[DFT-r2SCAN] NbCoAs (space group Pnma), neutral Nb vacancy, 24-atom cell: electronic density of states near the Fermi level (within about 0.4 eV) = 0.629 states/eV per atom
[r²SCAN+D3(BJ)-ATM] KVCl6 (space group F-43m, #216), (110) face, slab thickness = 6.8 Å: E_surf = 0.11 J/m²
[HISS] Zr2Ge (space group P31m, #157), Va_Ge^{×} (site 2 of 2), 27-atom simulation cell: electronic density of states near the Fermi level (within about 0.4 eV) = 0.449 states/eV per atom
[DFT-PBEsol] Mn2Co3Ge (space group Cmmm, #65): electronic density of states near the Fermi level (within about 0.4 eV) = 0.601 states/eV per atom, spin polarization near the Fermi level = 70.79 %, largest local spin magnetic moment μ_spin = 2.970 μB